We ran DFT (PBEsol) on the Ti_Ni substitutional defect at the (111) twin boundary in MnP-type NiSi (solute concentration at the boundary of 1 atom/1.14 nm²) (remark: not checked against measurements) and found that its segregation energy at the most stable site, relative to a substitutional site in bulk NiSi (negative = favorable segregation) is -1.46 eV.